Formula, Space group, System, Functional, Remark, ⁹¹Zr isotropic hyperfine coupling constant [MHz]
monoclinic zirconia, #14, "C_O, charge +1, spin 1/2, on the O site with 3 Zr at a mean 2.09 Å, about C1 symmetry, nucleus: Zr with 6 O at 2.08 to 2.26 Å and 1 C at 2.29 Å, 2.29 Å from the atom with the most spin", r²SCAN on HSE06 geometries, this charge is never the stable one; the isotropic part is numerically unsure by about 3 MHz; the isotropic part lacks core polarization; in a test radical the isotropic part was over 25% off the all-electron value, -1.63
HfZrO4, Pc, "La on Hf's site, polar orthorhombic phase, Hf and Zr in alternate (001) planes, charge +1, spin 1, about C1 symmetry, nucleus: Zr with 7 O at 2.03 to 2.28 Å, 7.62 Å from the atom with the most spin", PBEsol on HSE06 geometries, "a lower, rearranged state exists; the defect's images may have set the spin's place; the isotropic part is numerically unsure by about 3 MHz; the isotropic part lacks core polarization", -3.98
α-quartz silica, -, "V_O–Zr_Si, charge -1, spin 1/2, about C1 symmetry, nucleus: Zr with 3 O at 1.98 to 2.01 Å, part of the defect and with the most spin", PBEsol on HSE06 geometries, "hardly checked against measurements for such a metal; much of the isotropic part may be the PAW potential's error; the isotropic part is numerically unsure by about 3 MHz; the orbital term is left out, and may be large; the isotropic part lacks core polarization", 24.2
zircon (ZrSiO₄), -, "V_Zr, charge +1, spin 1/2, about C1 symmetry, nucleus: Zr with 8 O at 2.09 to 2.30 Å, 4.21 Å from the atom with the most spin", DFT-HSE06, the state is in doubt; the isotropic part is numerically unsure by about 3 MHz; the isotropic part lacks core polarization, 0.84